compound	symmetry	method	elastic constant (C11) [GPa]	elastic constant (C12) [GPa]	elastic constant (C13) [GPa]	elastic constant (C33) [GPa]	elastic constant (C44) [GPa]	elastic constant (C66) [GPa]
tetragonal GdFe₂B₂	I4/mmm, tetragonal	DFT-r2SCAN	222	173	78.8	184	103	157